First-principles data

tetragonal YRh2GeSi (No. 129) by DFT-r2SCAN -> enthalpy of formation -1.03 eV atom⁻¹
rhombohedral CsBiIn2Cl6 (No. 146) by r²SCAN+rVV10 -> enthalpy of formation -1.34 eV atom⁻¹
orthorhombic CsBiMgF6 (No. 74) by DFT-r2SCAN -> enthalpy of formation -3.09 eV atom⁻¹
monoclinic Zr2VS4 (No. 12) by DFT-r2SCAN -> enthalpy of formation -1.68 eV atom⁻¹
monoclinic Au8In3Ge2 (No. 12) by DFT-r2SCAN -> enthalpy of formation -0.04 eV atom⁻¹
trigonal ScZrZn2Ga2 (No. 164) by DFT-r2SCAN -> enthalpy of formation -0.57 eV atom⁻¹
orthorhombic Sc2ReB6 (No. 55) by DFT-r2SCAN -> enthalpy of formation -0.79 eV atom⁻¹
C10H10CoI (Cmcm) by r²SCAN+rVV10 -> enthalpy of formation 0.00 eV atom⁻¹
orthorhombic LaPdSb3 (No. 57) by r²SCAN+rVV10 -> enthalpy of formation -0.83 eV atom⁻¹
monoclinic FeSn2O2Cl2 (No. 12) by r²SCAN+U+rVV10 -> enthalpy of formation -1.40 eV atom⁻¹
Ca2NiRh3Ge4 (P-4m2) by DFT-r2SCAN -> enthalpy of formation -0.68 eV atom⁻¹
monoclinic C11H9N5O8 (No. 9) by r²SCAN+rVV10 -> enthalpy of formation -0.23 eV atom⁻¹
orthorhombic BaPt2Al3 (No. 63) by DFT-r2SCAN -> enthalpy of formation -0.97 eV atom⁻¹
orthorhombic MnFe (No. 59) by DFT-r2SCAN -> enthalpy of formation 0.05 eV atom⁻¹
CaIn2 (Imma) by DFT-r2SCAN -> enthalpy of formation -0.53 eV atom⁻¹
Rb3LiNp2S6 (C2/m) by r²SCAN+rVV10 -> enthalpy of formation -1.73 eV atom⁻¹
Cs2LiPS4 (Fddd) by r²SCAN+rVV10 -> enthalpy of formation -1.19 eV atom⁻¹
monoclinic Y6SnAs3S2 (No. 12) by DFT-r2SCAN -> enthalpy of formation -1.80 eV atom⁻¹
rhombohedral Rb4Pa3PuSe8 (No. 166) by r²SCAN+rVV10 -> enthalpy of formation -1.62 eV atom⁻¹
K4TlNp3O12 (Im-3m) by DFT-r2SCAN -> enthalpy of formation -2.60 eV atom⁻¹
Cu2AuZn3 (Cmmm) by DFT-r2SCAN -> enthalpy of formation -0.14 eV atom⁻¹
hexagonal TiMnSi (No. 189) by DFT-r2SCAN -> enthalpy of formation -0.67 eV atom⁻¹
LaNiRh (Imma) by DFT-r2SCAN -> enthalpy of formation -0.54 eV atom⁻¹
trigonal CaNiIO6 (No. 149) by DFT-r2SCAN -> enthalpy of formation -1.31 eV atom⁻¹